First-principles data

La2 O5 S2 Zr2 (space group I4/mmm); r2SCAN; hole effective mass in the ab plane 0.53 m_0
As1 O6 Sb1 Sr1 (space group P312); r2SCAN; hole effective mass in the ab plane 8.5 m_0; hole effective mass along the c axis 5.5 m_0
H8 K1 N3 (space group C222<sub>1</sub>); r²SCAN+rVV10; b-axis hole mass m<sub>h</sub>,b 2.4 m_0; hole effective mass along the c axis 6.6 m_0; a-axis hole effective mass 44 m_0
SnS2 (space group R-3m); r²SCAN+rVV10; hole effective mass in the ab plane 2.4 m_0; hole effective mass along the c axis 0.57 m_0
RbAg2NbBr8 (space group P-1); r²SCAN+rVV10; hole eff. mass (21° from [1−1−1]) 0.51 m_0; m*<sub>h</sub> (∥ [11−1]) 2.8 m_0; hole eff. mass (22° from [1−11]) 8.5 m_0
Ac1 Br6 In2 K1 (space group R3); r²SCAN+rVV10; hole effective mass in the ab plane 2.2 m_0; hole effective mass along the c axis 25 m_0
Ag1 F8 Li2 Ru1 (space group Cmmm); r2SCAN; hole effective mass along the c axis 0.38 m_0
FeTaO4 (space group Cmmm); r²SCAN+U; hole effective mass along the c axis 1.9 m_0; a-axis hole effective mass 2.3 m_0; b-axis hole mass m<sub>h</sub>,b 23 m_0
Hg1 K1 Na1 Se2 (space group P2/c); r²SCAN+rVV10; effective mass of holes at 11° to the bc-plane normal 1.1 m_0; b-axis hole mass m<sub>h</sub>,b 1.4 m_0; m<sub>h</sub> at 11° to [001] 1.8 m_0
Lu1 Te2 Tl1 (space group R-3m); r²SCAN+rVV10; hole effective mass in the ab plane 0.29 m_0; hole effective mass along the c axis 0.14 m_0
Ag1 Ba2 Np1 S5 (space group Cmc2<sub>1</sub>); r²SCAN+rVV10; hole effective mass along the c axis 1.6 m_0; a-axis hole effective mass 2.5 m_0; b-axis hole mass m<sub>h</sub>,b 9.7 m_0
W2MoSe4S2 (space group P3m1); r²SCAN+rVV10; hole effective mass in the ab plane 0.85 m_0; hole effective mass along the c axis 2.5 m_0
Sr2BN2I (space group P21/m); r2SCAN; b-axis hole mass m<sub>h</sub>,b 4.0 m_0; hole mass 11° off the ab-plane normal 10 m_0; hole effective mass at 11° from the a axis 29 m_0
Br9 K3 Mn2 Sn1 (space group P-3m1); r²SCAN+U+rVV10; hole effective mass in the ab plane 0.93 m_0; hole effective mass along the c axis 6.3 m_0
Li1 Nb1 S4 Tl2 (space group Fddd); r²SCAN+rVV10; hole effective mass along the c axis 0.65 m_0; b-axis hole mass m<sub>h</sub>,b 0.82 m_0; a-axis hole effective mass 1.2 m_0
S2 Se2 Sn3 (space group C2/m); r²SCAN+rVV10; hole eff. mass (3° from [10−1]) 0.62 m_0; hole eff. mass (16° from [101]) 1.3 m_0; b-axis hole mass m<sub>h</sub>,b 1.6 m_0